Calculated properties

GaBAsSb in Pmm2 | r²SCAN | density of states within about 0.4 eV of the Fermi level: 0.053 states/eV per atom
triclinic Ba4Sr4Ca5 in P-1, neutral antisite Sr on the Ca sublattice (Sr_Ca) (next to 4 Ba and 8 Ca), simulation box of 26 atoms | r2SCAN+SOC | density of states within about 0.4 eV of the Fermi level: 1.396 states/eV per atom
orthorhombic TaW3S6Se2 in Pmm2 | r2SCAN+D3(BJ) | density of states within about 0.4 eV of the Fermi level: 0.205 states/eV per atom
tetragonal Ni6CuAgAl4 in I4/mmm | PBEsol | density of states within about 0.4 eV of the Fermi level: 0.491 states/eV per atom | shear modulus (Hill average): 51.83 GPa | Young's modulus (Hill average): 141.4 GPa | highest zone-centre vibration of the computed cell: 370.6 cm⁻¹ | energy of mixing from Ni3CuAl2 and Ni3AgAl2 in the P4/mmm structure: 20.07 meV/atom | Poisson's ratio (Hill average): 0.364